Q: What does r²SCAN give for La2CuRhO6 in R-3?
A: The local magnetic moment on Cu is 0.80 μB, the local magnetic moment on Rh is 0.37 μB and the local magnetic moment on O is 0.12 μB.